Computed values

With r²SCAN+SOC, we obtain for a neutral missing Pd atom (v(Pd)) in triclinic Mg10LaPd2 (P-1) (26-atom cell) a mean density of states in a window of roughly ±0.4 eV centred on EF of 0.526 states/eV per atom. Calculations on monoclinic ZrMoWO8 (Cm) with PBEsol (remark: doubtful: the cell and its end members may not have kept one structure) yield a mixing energy relative to ZrMo2O8 and ZrW2O8 in the C2/m structure of 2.084 meV per atom. Calculations on F substituting for O (site 2 of 2) in LiBiZr2O6 (R3) (16.7% F) with HLE16 yield a calculated maximum gap around the Fermi energy of 2.531 eV and a calculated ε(lowest unoccupied) − ε(highest occupied) of 0.000 eV. Calculations on monoclinic Nb3VCu8 (C2/m) with BEEF-vdW yield a mean atomic volume of 13.9 Å³/atom. Calculations on a hexagonal LaRhGa(10-10) slab (P-62m) (12.3 Å film) with PBEsol yield a surface formation energy of 1.22 J/m2. With r²SCAN+SOC, we obtain for a neutral missing Y atom (v(Y)) in rhombohedral Y2Rh3Au (R-3m) (24-atom cell, from the pure elements) a defect formation enthalpy ΔHf of 1.98 eV. Calculations on a neutral As-on-P antisite in Y8As4P3S (R-3m) (32-atom cell, from the pure elements) with r²SCAN+SOC (remark: doubtful: it includes the strain energy of another functional's geometry) yield a defect formation enthalpy ΔHf of 0.14 eV. With HSE06, we obtain for monoclinic MgCd2Zn4S7 (Cm) a length of lattice vector a of 28.27 Å, a lattice constant b of 3.938 Å and a cell parameter along the c axis of 5.592 Å. Calculations on a neutral missing Te atom (v(Te)) (site 5 of 6) in trigonal CdHg5Te6 (P3m1) (36-atom cell, from the pure elements) with OFR2 (remark: doubtful: it includes the strain energy of another functional's geometry) yield a defect formation enthalpy ΔHf of 1.57 eV. Calculations on Hf substituting for Zr in ZrTe (P-6m2) (1 in 18) with PET-OMAD-S (machine-learned potential) yield a substitution energy of 0.46 eV. With r2SCAN, we obtain for Cd substituting for Au (next to 4 Ag, 2 Au and 6 Zn) in Au5Ag2Zn5 (C2/m) (1 in 15) a mean density of states in a window of roughly ±0.4 eV centred on EF of 0.263 states/eV per atom. Calculations on the neutral C interstitial (C(i)) in tetragonal TaP (I4_1md) (36-atom cell, Ta-rich) with LDA (remark: doubtful: it includes the strain energy of another functional's geometry) yield a defect formation enthalpy ΔHf of 3.05 eV.